Relaxed structures from a DFT study of these cases:
- solid C24H43O5Sb (SMILES CC[O][Sb]12([O]C(C(C)(C)C)=CC(C(C)(C)C)=[O+]1)[O]C(C(C)(C)C)=C[C-](C(C)(C)C)[O]2); molecular crystal, an ordered model of a disordered crystal
- gaseous C24H43O5Sb (SMILES CC[O][Sb]12([O]C(C(C)(C)C)=CC(C(C)(C)C)=[O+]1)[O]C(C(C)(C)C)=C[C-](C(C)(C)C)[O]2); an ordered model of a disordered crystal

They can include metastable forms, forms that only their symmetry keeps from distorting, and reference structures, such as a clean host or a free molecule. Many lattices were held, and may come from another functional.

The crystal (C24H43O5Sb), relaxed in rev-vdW-DF2 with the lattice free:
{"group": "C2/c", "cell": {"a": 26.365, "b": 11.593, "c": 18.276, "beta": 108.9}, "sites": [["C", "8f", 0.022, 0.2239, 0.0919], ["C", "8f", 0.0288, 0.4038, 0.6729], ["C", "8f", 0.0369, 0.2546, 0.1781], ["C", "8f", 0.0389, 0.2254, 0.4489], ["C", "8f", 0.045, 0.1047, 0.084], ["C", "8f", 0.046, 0.314, 0.0501], ["C", "8f", 0.0698, 0.3183, 0.4361], ["C", "8f", 0.0783, 0.0046, 0.325], ["C", "8f", 0.0833, 0.3567, 0.6766], ["C", "8f", 0.1126, 0.172, 0.9043], ["C", "8f", 0.1232, 0.4897, 0.3723], ["C", "8f", 0.1241, 0.3369, 0.4744], ["C", "8f", 0.1276, 0.0718, 0.8598], ["C", "8f", 0.1471, 0.1208, 0.7953], ["C", "8f", 0.1554, 0.4316, 0.4486], ["C", "8f", 0.1716, 0.4771, 0.0134], ["C", "8f", 0.1727, 0.0007, 0.4157], ["C", "8f", 0.1923, 0.1958, 0.816], ["C", "8f", 0.197, 0.2003, 0.2412], ["C", "8f", 0.2062, 0.3761, 0.4396], ["C", "8f", 0.212, 0.2565, 0.7653], ["C", "8f", 0.2146, 0.1609, 0.1169], ["C", "8f", 0.2397, 0.162, 0.2052], ["C", "8f", 0.2408, 0.4604, 0.7656], ["H", "8f", 0.0033, 0.3337, 0.6821], ["H", "8f", 0.0086, 0.4425, 0.6158], ["H", "8f", 0.0199, 0.1914, 0.2085], ["H", "8f", 0.023, 0.341, 0.1877], ["H", "8f", 0.0289, 0.0373, 0.113], ["H", "8f", 0.0318, 0.4019, 0.0558], ["H", "8f", 0.0331, 0.4698, 0.7178], ["H", "8f", 0.0352, 0.2936, 0.9881], ["H", "8f", 0.0358, 0.0795, 0.0232], ["H", "8f", 0.0458, 0.0433, 0.7826], ["H", "8f", 0.0495, 0.3792, 0.3908], ["H", "8f", 0.0638, 0.0354, 0.3717], ["H", "8f", 0.0807, 0.2259, 0.8653], ["H", "8f", 0.0809, 0.2531, 0.2048], ["H", "8f", 0.0876, 0.465, 0.8767], ["H", "8f", 0.088, 0.0798, 0.2953], ["H", "8f", 0.0888, 0.1068, 0.1117], ["H", "8f", 0.0901, 0.3128, 0.0759], ["H", "8f", 0.0975, 0.1368, 0.9494], ["H", "8f", 0.1032, 0.3176, 0.7339], ["H", "8f", 0.1097, 0.4271, 0.6688], ["H", "8f", 0.1103, 0.4269, 0.3245], ["H", "8f", 0.1359, 0.4365, 0.0212], ["H", "8f", 0.1471, 0.2281, 0.9326], ["H", "8f", 0.1485, 0.4451, 0.8569], ["H", "8f", 0.1578, 0.0407, 0.4597], ["H", "8f", 0.1635, 0.1382, 0.2258], ["H", "8f", 0.1804, 0.1006, 0.1002], ["H", "8f", 0.1812, 0.2866, 0.2202], ["H", "8f", 0.1856, 0.0706, 0.3848], ["H", "8f", 0.1955, 0.3084, 0.3948], ["H", "8f", 0.1956, 0.4837, 0.5686], ["H", "8f", 0.1956, 0.4089, 0.9983], ["H", "8f", 0.1994, 0.2467, 0.0942], ["H", "8f", 0.208, 0.0518, 0.9458], ["H", "8f", 0.2096, 0.4907, 0.7893], ["H", "8f", 0.2124, 0.2091, 0.8775], ["H", "8f", 0.2145, 0.2037, 0.3046], ["H", "8f", 0.2241, 0.4616, 0.7021], ["H", "8f", 0.2254, 0.0214, 0.7164], ["H", "8f", 0.2302, 0.4417, 0.422], ["H", "8f", 0.231, 0.3372, 0.4942], ["H", "8f", 0.2431, 0.1318, 0.088], ["O", "8f", 0.0588, 0.1407, 0.494], ["O", "8f", 0.0747, 0.2738, 0.616], ["O", "8f", 0.1215, 0.0911, 0.7261], ["O", "8f", 0.1536, 0.2806, 0.535], ["O", "8f", 0.1925, 0.2551, 0.69], ["Sb", "8f", 0.1287, 0.1611, 0.6068]]}

A free molecule (24 C, 43 H, 5 O and 1 Sb atoms), relaxed in rev-vdW-DF2:
73
pbc="F F F"
H 3.069 -0.502 -3.069
H -3.095 -0.024 3.197
H 2.964 1.573 0.867
H 2.381 1.918 2.522
H 1.906 2.979 1.163
H 2.071 0.873 -5.801
H 3.558 0.499 -4.893
H 3.374 2.084 -5.677
H 3.841 3.234 -3.4
H 4.001 1.628 -2.639
H 2.837 2.808 -1.983
H 0.463 2.712 -4.929
H 1.86 3.817 -4.801
H 0.809 3.519 -3.387
H 3.591 -2.643 -3.528
H 4.083 -3.766 -2.241
H 4.271 -2.016 -1.997
H 2.905 -2.176 0.173
H 2.818 -3.94 -0.09
H 1.318 -2.993 0.154
H 0.361 -3.909 -2.013
H 1.852 -4.867 -2.255
H 1.28 -3.764 -3.536
H -4.938 1.169 3.277
H -5.404 1.823 1.686
H -5.419 2.876 3.125
H -3.198 3.591 4.214
H -1.652 3.043 3.515
H -2.712 1.882 4.353
H -3.947 4.562 2.051
H -3.93 3.601 0.544
H -2.398 4.094 1.29
H -2.024 -4.44 2.264
H -1.493 -3.526 0.821
H -3.187 -3.424 1.371
H -2.409 -1.53 4.571
H -2.579 -3.285 4.367
H -3.741 -2.193 3.578
H -0.015 -1.608 3.73
H 0.374 -2.454 2.206
H -0.171 -3.384 3.632
H 1.086 0.026 1.517
H 0.029 1.437 1.803
O 0.178 1.097 -2.822
O 0.275 -1.446 -1.521
O -2.194 1.629 0.474
O -1.189 -1.087 0.679
O 0.59 1.122 -0.192
C 2.042 -0.38 -2.737
C -2.594 0.081 2.239
C 1.394 0.826 -3.099
C 1.467 -1.442 -2.046
C -2.688 1.352 1.61
C -1.872 -1.018 1.785
C 2.107 1.937 1.455
C 2.836 1.294 -5.129
C 3.285 2.418 -2.911
C 1.273 3.054 -4.268
C 3.619 -2.787 -2.437
C 2.318 -2.981 -0.3
C 1.37 -3.895 -2.446
C -4.88 2.054 2.627
C -2.702 2.758 3.689
C -3.423 3.76 1.507
C -2.14 -3.497 1.708
C -2.681 -2.318 3.851
C -0.303 -2.444 3.072
C 0.885 1.069 1.205
C 2.191 1.894 -3.866
C 2.215 -2.764 -1.824
C -3.425 2.483 2.355
C -1.771 -2.308 2.617
Sb -0.971 0.233 -1.027

A free molecule (24 C, 43 H, 5 O and 1 Sb atoms), relaxed in rev-vdW-DF2:
73
pbc="F F F"
H 2.831 -0.721 -3.367
H -2.759 0.108 3.401
H 3.072 1.682 1.898
H 1.469 1.697 2.69
H 1.844 2.89 1.418
H 1.781 3.287 -5.391
H 0.412 2.941 -4.293
H 0.925 1.726 -5.496
H 3.958 2.115 -5.11
H 3.181 0.52 -5.207
H 4.231 0.926 -3.818
H 1.9 3.468 -2.282
H 3.255 3.819 -3.399
H 3.466 2.633 -2.083
H 2.83 -2.959 -3.881
H 3.583 -4.077 -2.72
H 4.044 -2.364 -2.711
H 3.463 -2.158 -0.246
H 3.11 -3.908 -0.249
H 1.89 -2.752 0.356
H 0.549 -3.824 -3.014
H 0.178 -3.732 -1.272
H 1.417 -4.878 -1.867
H -1.926 3.837 1.211
H -1.254 3.296 2.768
H -2.507 4.572 2.738
H -4.897 4.009 2.08
H -5.359 2.329 1.698
H -4.328 3.245 0.567
H -4.006 3.277 4.282
H -2.741 2.039 4.426
H -4.406 1.573 3.97
H -2.713 -4.388 2.429
H -2.474 -3.566 0.859
H -3.866 -3.138 1.89
H -1.814 -1.477 4.611
H -2.33 -3.176 4.568
H -3.478 -1.899 4.109
H 0.172 -2.042 3.081
H -0.116 -2.939 1.565
H -0.355 -3.747 3.144
H 2 1.045 -0.275
H 1.636 -0.158 0.992
O 0.464 1.355 -2.334
O 0.403 -1.284 -1.159
O -2.575 1.472 0.385
O -1.637 -1.215 0.561
O 0.065 1.136 0.529
C 1.957 -0.442 -2.789
C -2.512 0.126 2.345
C 1.499 0.892 -2.915
C 1.428 -1.42 -1.943
C -2.759 1.326 1.644
C -2.04 -1.063 1.786
C 1.995 1.847 1.735
C 1.282 2.503 -4.8
C 3.476 1.324 -4.514
C 2.75 3.027 -2.822
C 3.197 -3.054 -2.847
C 2.671 -2.909 -0.4
C 0.985 -3.874 -2.003
C -2.172 3.636 2.263
C -4.545 3.068 1.628
C -3.626 2.34 3.844
C -2.803 -3.427 1.898
C -2.422 -2.207 4.054
C -0.467 -2.798 2.596
C 1.465 0.89 0.68
C 2.27 1.913 -3.775
C 2.083 -2.807 -1.824
C -3.288 2.574 2.368
C -1.946 -2.359 2.605
Sb -1.064 0.3 -0.865
